According to harmonic transition-state theory on rev-vdW-DF2, CH2CNCCH2* dissociation to CH2CNCCH* + H* on the CoSi2(110) surface exposing both Co and Si (remark: this method missed its lab check on barriers) has a log10 of the forward rate constant in s⁻¹ (200 °C) of 4.6, a log10 of the forward rate constant in s⁻¹ (300 °C) of 6.0, a log10 of the forward rate constant in s⁻¹ (400 °C) of 7.1 and a log10 of the backward rate constant in s⁻¹ (300 °C, per site at unit coverages) of 9.7.

According to HSE06 ΔSCF on r²SCAN+rVV10 geometries, a Si atom (in Cl3Si; bonded to 3 Cl, and to O of the surface) of the adsorbed product of the step Si2Cl6 → SiCl3* + SiCl3* (SiCl3 = trichlorosilyl) on bare rutile TiO2(110) (coverage 0.87 per nm²) (remark: its lab check passed, but had no case like this; the product may have lower forms) has a core-level Si 2p3/2 binding energy (from the vacuum level of the adsorbate-free surface, calibrated to one measured line) of 108.95 eV.

At the r²SCAN level, amorphous Ni55W45 with one Ni atom replaced by Re (average over sites) (remark: not checked against measurements; a learned potential made the glass; only 2 sites gave a value; sites were chosen for an easy hop of the host's atom) shows a binding energy to a neighbouring Ni vacancy (positive if they attract) of 0.00 eV.

At the rev-vdW-DF2 level, Al(CH3)2(ads) → Al(CH3)(ads) + CH3(ads) on Ni2Al3(10-11) with Al termination (remark: this method missed its lab check) shows an activation barrier from the adsorbed reactant of 0.01 eV.

At the DD-PBE0 on HSE06 geometries level, the carbon–titanium complex (C_Si–Ti_Si) in 4H-carborundum (4H polytype, charge -1, spin 1/2, on the quasi-cubic site of Si and the quasi-cubic site of Si, about C1 symmetry, nucleus: Ti with 4 C at 2.05 to 2.10 Å, part of the defect and with the most spin) (remark: not checked against measurements) shows a quadrupole coupling eQVzz/h of ⁴⁷Ti of 29.5 MHz.

According to rev-vdW-DF2, an ordered monolayer of the carboxylic acid C5H10O2 (R-COOH → RCOO* + H*, R = butyl, H* on a surface anion) on bare β-Ga2O3(010) (4.37 molecules per nm², 3 per cell) (remark: this kind of calculation missed its lab check; such changes were mostly too negative) has a change in work function on coating (the step in the vacuum level, with no band bending) of -1.67 eV.

At the r²SCAN+rVV10 level, a Ga dangling bond (back-bonds to two As and one O) near Al2O3 on In0.5Ga0.5As(001) with a cation-terminated surface (0.5 Å into the In0.5Ga0.5As from interface 1, the upper cation-terminated (001) face of In0.5Ga0.5As against Al2O3, total charge 0, reaction: among the atoms of Ga• + HCl, a step that breaks As-In, In-O, O-Al and Cl-H and forms In-O, In-Cl, Ga-H and Al-O) (remark: one path at one site in one model; an end point may not be fully relaxed; the reactants have a lower arrangement; not checked against measurements) shows a reaction energy (final less initial state) of -0.37 eV.

According to RPBE ΔSCF on r²SCAN+rVV10 geometries, a Br atom (in Br3Ti; bonded to Ti, and to Ni of the surface; one of 2 alike) of reacted TiBr4 (split into Br3Ti (on Ni and Si) and Br (on Si)) on clean (010)-oriented NiSi surface (Pnma convention, b shorter than a and c) (adsorbate coverage of 0.89 per nm²) (remark: not checked against measurements; the thin slab distorts; the surface is metastable, as it has a lower form; other products may be lower) has a core-level Br 3d5/2 binding-energy shift (relative to Br bonded to Ti in gaseous TiBr4, after adding the adsorbate-free surface's work function) of -2.39 eV.

According to r²SCAN, W at the Rh(111)/N-terminated wurtzite AlN(000-1) coincidence interface (most open Rh site substituted (one solute per 0.75 nm²), 4:3 commensurate cells, misorientation 30°, AlN strains -0.1% and -0.1%) (remark: not checked against measurements; an idealized interface, with no sites tried inside the AlN) has a segregation energy from a substitutional site in bulk Rh (negative if bound) of 0.11 eV.

At the r²SCAN level, a Ga atom (bonded to 5 O; to 4 O without the defect; 3.65 Å from the defect) at interstitial H (charge -1; as a hydroxyl; nearest metals Ga at 2.4 Å, Ga at 2.5 Å, In at 2.6 Å, In at 2.9 Å and Ga at 3.3 Å) in a-InGaZnO (In:Ga:Zn = 3:2:1) (remark: such values missed their lab check; a learned potential made the glass; metals trap two of the electrons, and in HSE06 such forms are almost never as stable as charge +1) shows a quadrupole coupling C_Q of ⁷¹Ga of -13.0 MHz and a field-gradient asymmetry η of 0.25.

At the rev-vdW-DF2 level, an ordered monolayer of the alcohol C4H10O (R-OH → RO* + ½ H2, R = butyl) on clean Rh(111) (coverage 4.02 molecules nm⁻², 1 per surface cell) shows a number of gauche bonds in the tails of 0 per cell, a mean number of bonds to the surface of 3 per molecule and a mean bond length from the molecule's O to the surface's Rh of 2.13 Å.

According to rev-vdW-DF2, AlH2(acac) adsorbed on the Co(0001) surface (acac: acetylacetonate) (remark: this method missed its lab check; some starts fell apart, so it may be short-lived) has an adsorption energy (negative if bound) of -1.93 eV and a formation energy (against Al(s), CH4(g), H2O(g) and H2(g)) of 2.30 eV.

According to r²SCAN, an O atom (bonded to 1 In, 1 Ga and 1 Zn; 2.83 Å from the defect) at interstitial H (charge -1; as H on metal; nearest metals In at 1.8 Å, Ga at 1.9 Å, Zn at 2.5 Å, Zn at 3.2 Å and In at 3.3 Å) in a-InGaZnO (In:Ga:Zn = 2:1:3) (remark: such values missed their lab check; a learned potential made the glass; usually not the lowest form at this charge; includes a lasting rearrangement of the glass) has a quadrupole coupling C_Q of ¹⁷O of 4.29 MHz and a field-gradient asymmetry η of 0.77.

According to HSE06, the beryllium–hydrogen complex (Be_B–H_i) in cubic boron monoarsenide (charge-state-specific ground-state geometry) (remark: the pair may not be bound; not checked against measurements) has a relaxation volume (charge -2, Fermi level at the valence band top) of 11.8 Å³, a relaxation volume (charge -2, Fermi level at the conduction band bottom) of 14.0 Å³, a slope of the formation energy with tensile biaxial strain in the (001) plane (charge -2, Fermi level at the valence band top, minimum over orientations) of -167 meV/%, a slope of the formation energy with tensile biaxial strain in the (001) plane (charge -2, Fermi level at the valence band top, maximum over orientations) of -158 meV/%, a slope of the formation energy with tensile strain under uniaxial stress along [110] (charge -2, Fermi level at the valence band top, minimum over orientations) of -110 meV/% and a slope of the formation energy with tensile strain under uniaxial stress along [110] (charge -2, Fermi level at the valence band top, maximum over orientations) of -53 meV/%.

According to optB88-vdW//rev-vdW-DF2, the reaction MoO2I2(g) + 2 N2H4(g) → Mo(s) + 2 H2(g) + I2(g) + 2 N2(g) + 2 H2O(g) (remark: this method missed its lab check, putting depositions too far uphill) has an electronic reaction energy of 0.19 eV, a reaction free energy with each gas at 1 bar (200 °C) of -2.86 eV, a reaction free energy with each gas at 1 bar (300 °C) of -3.37 eV and a reaction free energy with each gas at 1 bar (400 °C) of -3.88 eV.

At the r²SCAN level, an O atom (bonded to 3 In and 1 Zn at 2.03 to 2.38 Å) in In-Zn-O in the amorphous phase (In:Zn at. ratio 2:1) (pristine, quenched model 3) (remark: such values missed their lab check; a learned potential made the glass) shows a quadrupole coupling C_Q of ¹⁷O of 2.29 MHz and a field-gradient asymmetry η of 0.23.

At the ωB97X-D3(BJ) level, the gas-phase reaction MoCp2 + Si(OH)(CH3)(OSiH3)2 → MoH(OSi(CH3)(OSiH3)2)Cp2 (second reactant: a molecular model of a silanol beside a methyl; surface modeled: a low-k organosilicate) shows an activation entropy at 298 K and 1 bar (from separated reactants, singlet path) of -226.1 J/(mol K) and a zero-point contribution to the activation enthalpy (from separated reactants, singlet path) of 0.9 kJ/mol.

At the r²SCAN+rVV10//rev-vdW-DF2 level, the dissociation of adsorbed CH3CH2I into adsorbed CH2CH2I and H on the Ir(111) surface precovered with 1.9 MeCp ligands per nm² (in-plane cell area 1.61 nm²) (remark: the same calculation in rev-vdW-DF2 missed its lab check on clean surfaces' barriers; any barrier to entering the layer is left out; further bonds break past the saddle) shows an energy of the transition state relative to the gas-phase reactant of -0.77 eV.

According to r²SCAN+rVV10, ZrCl4 adsorbed on Ge(111), with one Cl on each top Ge atom (coverage 0.80 per nm², intact) has a deformation energy of the surface of 0.00 eV, a deformation energy of the adsorbate of 0.00 eV, an interaction energy of the deformed adsorbate and surface of -0.33 eV, a nonlocal dispersion term of the adsorption energy of -0.24 eV, a zero-point energy change on adsorption of 0.01 eV and a highest harmonic wavenumber of the adsorbate of 425 cm-1.

At the PBEsol ΔSCF on r²SCAN+rVV10 geometries level, a Cl atom (bonded to Mo, and to 2 Cu of the surface) of intact adsorbed MoO2Cl2 on bare Cu(100) (coverage 0.99 per nm²) (remark: its lab check passed, but had no case like this; at best metastable, as a reacted form is lower) shows a core-level Cl 2p3/2 binding energy (from the Fermi level, calibrated to one measured line) of 198.47 eV.

At the PBEsol on r²SCAN geometries level, Mo migration by the vacancy mechanism in Ru2Al3 [I4/mmm] (on Al's site, paired with a vacancy of Al) (remark: not checked against measurements; activation energies built on it missed their lab check) shows a migration barrier (within the (001) plane) of 1.03 eV, a upper bound on the migration barrier (in all three dimensions) of 3.84 eV and a top of the highest hop in which the guest moves (above the lowest guest-vacancy pair) of 1.03 eV.

According to ωB97X-D3(BJ), the gas-phase ligand exchange Co(acac)2 + SiH2I2 → Co(acac)I + SiH2IOC(CH3)(CHC(CH3)(O)) (acac: acetylacetonate) has a transition-state entropy at 298 K and 1 bar (relative to the separated reactants, quartet path, step 1 of 2) of -181.8 J/(mol K) and a zero-point contribution to the transition-state enthalpy (relative to the separated reactants, quartet path, step 1 of 2) of 3.1 kJ/mol.

According to r²SCAN+rVV10, the 6-cation-layer free-standing (001) slab of α-PbO2-structured GeO2 (Pbcn) (hkl relative to a 4.3 Å × 5.3 Å × 4.8 Å cell, unpassivated) (remark: not checked against measurements; the k-mesh can miss a band edge) has an ionisation energy (mean of both faces) of 9.11 eV, an electron affinity (mean of both faces) of 5.91 eV and a calculated band gap (counting any surface states) of 3.21 eV.

At the PBEsol ΔSCF on r²SCAN+rVV10 geometries level, an O atom (bonded to C, and to Si of the surface) of intact adsorbed hexafluoroacetylacetone (enol) on amorphous Si2N2O surface bearing 1.7 NH2, 3.4 OH and 3.4 NH nm⁻² (adsorbate coverage of 0.85 per nm²) (remark: not checked against measurements; one small patch, and a learned potential made the glass; the surface is metastable, as it has a lower form; at best metastable, as a reacted form is lower) shows a core-level O 1s binding-energy shift (relative to O bonded to C in gaseous Hhfac) of -1.69 eV.